Computed values

Calculations on the etch step (*O)3SiF + HF(g) → (*O)2SiF2 + *OH (HF breaking the Si-O back bond; biaxially strained by -4%) on OH-terminated SiO$_2$(101) (α-cristobalite, single silanols, 4.9 OH nm⁻²) (1.50 nm² slab model) with r²SCAN+rVV10 yield a zero-point correction to the activation barrier (from the adsorbed state) of -0.07 eV, a zero-point correction to the transition-state energy (relative to the separated reactants) of 0.01 eV, a zero-point correction to the adsorption energy before reaction of 0.08 eV and a zero-point correction to the reaction energy (from the separated reactants to the product) of 0.10 eV.
Calculations on the etch step (*Ge)2(*GeI)GeI + HCl(g) → (*Ge)2GeICl + *GeHI (HCl breaking the Ge-Ge dimer bond) on Ge(100)-(2×1):I with one I per dimer atom (1.28 nm² slab model) with r²SCAN+rVV10 yield a zero-point correction to the activation barrier (from the adsorbed state) of -0.06 eV, a zero-point correction to the transition-state energy (relative to the separated reactants) of -0.04 eV, a zero-point correction to the adsorption energy before reaction of 0.02 eV and a zero-point correction to the reaction energy (from the separated reactants to the product) of 0.04 eV.